W(110) (clean surface), bis(cyclopentadienyl)dihydridomolybdenum adsorbed on a full inhibitor layer of (dimethylamino)trimethylsilane (bound by SiMe3(NMe2) → SiC5H14N* + ½ H2; 2.0 per nm²), less one molecule per cell,, 1.48 nm² cell; r2SCAN+rVV10 (remark: not checked against measurements); molecular adsorption energy, E(surface + molecule) − E(surface) − E(molecule) -4.41 eV
zinc-blende InP (F-43m), Ga on P's site, net spin 0 μB at charge +4 and 1 μB at charge +3, in a metastable form at charge +3; HISS (remark: it has rearranged away from the named sites; one charge is never the lowest (negative U); such values missed their lab check); relaxation energy in charge state +4, from the equilibrium geometry of charge state +3 0.41 eV; Huang–Rhys factor on the q = +4 potential energy surface, starting from the q = +3 structure 34; energy of the effective phonon mode at charge +4, 1D configuration coordinate for the +4/+3 transition 12 meV; relaxation energy in charge state +3, from the equilibrium geometry of charge state +4 0.21 eV; Huang–Rhys factor on the q = +3 potential energy surface, starting from the q = +4 structure 17; energy of the effective phonon mode at charge +3, 1D configuration coordinate for the +4/+3 transition 11 meV
rhombohedral IGZO (ZnInGaO<sub>4</sub>) (No. 160), Be substitutional on Zn (BeZn); HSE06 hybrid DFT (remark: this charge state isn't settled); distance between Be and its nearest neighbor O in the +3 charge state 1.60 Å; Be dopant offset from the lattice site at q = +3 0.71 Å; distance between Be and its nearest neighbor O in the 0 charge state 1.72 Å; Be dopant offset from the lattice site at q = 0 0.05 Å
gas-phase oxidative addition Pt(CH3)2(cod) + H2O → PtH(CH3)2(cod)(OH), cod: 1,5-cyclooctadiene; ωB97X-D3(BJ); Hirshfeld charge of Pt in the first reactant 0.36 e; length of the reacting O–H bond in the second reactant 0.96 Å; second-reactant Mayer bond order for the O–H bond that undergoes reaction 1.00; Hirshfeld charge at the O center of the second reactant -0.33 e